First-principles data

r2SCAN+U run on Ba2HfVO6 (I4/mmm) finished: shear elastic modulus = 107 GPa, E-modulus = 265 GPa, Poisson's ratio = 0.24, D_calc = 7.44 g/cm^3, K = 169 GPa, universal elastic anisotropy index = 0.03
r2SCAN + SOC run on SrCa2RhO5 (Immm) finished: Rh orbital moment for magnetization along the b axis = 0.044 μ_B, local orbital moment on Rh for spin quantisation along the c axis = 0.042 μ_B
r2SCAN+rVV10 run on La6Bi3Te2Se (C2/m) finished: orbital-resolved DOS at EF for Se 4p (eV⁻¹ per Se atom) = 0.043
r2SCAN+rVV10 run on HgC4N2H4Br2 (C2/m, no. 12) finished: distance to the convex hull = 249 meV atom⁻¹, crystal binding energy relative to isolated atoms = 4.22 eV/atom, D_calc = 4.00 g/cm^3, formation energy with SOC = -0.104 eV/atom
DFT (r2SCAN) run on LaAu2Ga (P6_3/mmc, no. 194) finished: reflectance (λ = 450 nm) = 42 %, reflectance (λ = 550 nm) = 47 %, reflectance (λ = 633 nm) = 49 %, reflectance (λ = 650 nm) = 49 %
hybrid DFT (HSE06) run on FeC6O2N6H8 (C2/m, no. 12) finished: theoretical energy band gap = 3.57 eV
DFT (r2SCAN) run on ordered Mg0.25Zn0.75Ag (P4/mmm, no. 123) finished: absorption cross section per unit volume of a small sphere in water from 400 to 700 nm = 21 μm²/μm³, absorption cross section per unit volume of a small sphere in water from 700 to 1350 nm = 0.64 μm²/μm³
r2SCAN+rVV10 run on Np2Cl8F (P-1, no. 2) finished: mean atoms-in-molecules (AIM) charge on Np = 2.42 e, mean atoms-in-molecules (AIM) charge on Cl = -0.52 e, mean atoms-in-molecules (AIM) charge on F = -0.72 e
DFT (r2SCAN) run on BaRhPdSb2 (P4/nmm, no. 129) finished: palladium electric field gradient (Vzz) = 2.34 ×10²¹ V/m², palladium electric field gradient (EFG) asymmetry parameter = 0.00, magnitude of the Pd quadrupole coupling constant = 37.3 MHz, maximum palladium nuclear quadrupole resonance (NQR) frequency = 11.2 MHz
DFT (r2SCAN) run on Hf2MoB6 (P6/mmm, no. 191) finished: hafnium electric field gradient (Vzz) = 9.69 ×10²¹ V/m², hafnium electric field gradient (EFG) asymmetry parameter = 0.00, magnitude of the Hf quadrupole coupling constant = 789 MHz, maximum hafnium nuclear quadrupole resonance (NQR) frequency = 169 MHz, molybdenum electric field gradient (Vzz) = 1.69 ×10²¹ V/m², molybdenum electric field gradient (EFG) asymmetry parameter = 0.00
DFT (r2SCAN) run on TlAgHg2F8 (Pmmm, no. 47) finished: density of states at the Fermi energy including spin-orbit interaction = 0.19 per eV per atom
DFT (r2SCAN) run on Gd3Mg3AuTl2 (P-62m) finished: Mg–Au nearest-neighbor distance = 2.87 Å, Mg–Tl nearest-neighbor distance = 2.97 Å, Gd–Au nearest-neighbor distance = 3.09 Å
r2SCAN+rVV10 shifted to the HSE06 gap run on Ba2EuI6 (P-62m) finished: direct optical absorption onset E_onset at 1 μm⁻¹ = 4.08 eV, theoretical offset of the absorption onset above the band gap = 1.29 eV, direct optical absorption onset E_onset at 10 μm⁻¹ = 6.49 eV, 589 nm absorption coefficient due to k-conserving transitions = 0.00 per μm, ideal solar conversion efficiency of a 0.5 micron thick PV cell without phonon-assisted absorption = 1.4 %
r2SCAN+rVV10 shifted to the HSE06 gap run on NaCaRuCl6 (P-31c, no. 163) finished: index of refraction at 589 nm for light polarized perpendicular to the c-axis = 1.96, real part of the refractive index for E ∥ c at 589 nm = 1.99
r2SCAN + SOC run on Cs3NiCl7 (P4/mbm, no. 127) finished: spin-splitting energy ΔE (VB) = 0.00 meV, valence-band spin-splitting coefficient α = 0.00 eV Å, energy separation of the spin-split conduction bands = 0.00 meV, spin-splitting strength α in the conduction band = 0.00 eV Å
DFT (r2SCAN) run on LaMg5 (Cmmm) finished: theoretical energy band gap = 0.00 eV
DFT (r2SCAN) run on Pt4Cu3 (R3, no. 146) finished: elastic constant C15 = 16.5 GPa
hybrid DFT (HSE06) run on Li2MnI5 (Cm, no. 8) finished: size of the largest magnetic moment inside any manganese atomic sphere = 4.23 μ_B
DFT (r2SCAN) run on Ca3CdN (Pm-3m, no. 221) finished: effective mass of electrons = 0.44 m₀
DFT (r2SCAN) run on RbZn4As3 (P4/mmm, no. 123) finished: elastic constant C11 = 102 GPa, elastic constant C12 = 12.5 GPa, elastic constant C13 = 18.0 GPa, elastic constant C33 = 53.9 GPa, elastic constant C44 = 15.4 GPa, elastic constant C66 = 16.6 GPa
r2SCAN+rVV10 run on La6Si2BiTe3 (C2/m, no. 12) finished: silicon electric field gradient (Vzz) = 0.40 ×10²¹ V/m², silicon electric field gradient (EFG) asymmetry parameter = 0.40, bismuth electric field gradient (Vzz) = 5.71 ×10²¹ V/m², bismuth electric field gradient (EFG) asymmetry parameter = 0.23, magnitude of the Bi quadrupole coupling constant = 58.2 MHz, maximum bismuth nuclear quadrupole resonance (NQR) frequency = 9.67 MHz
DFT (r2SCAN) run on BaCu2GaGe (P4/nmm, no. 129) finished: ρλ figure of merit along the worst transport axis = 26.2 ×10⁻¹⁶ Ω m²
DFT (r2SCAN) run on Ca5Sn2N6 (C2/m), 119Sn Mössbauer spectrum finished: average Mössbauer isomer shift (IS) referenced to CaSnO3 or SnO2 = 1.06 mm/s
DFT (r2SCAN) run on La2Ti3O9 (P2_1, no. 4) finished: theoretical V(∂Eg^dir/∂V) = 2.12 eV, K = 78.7 GPa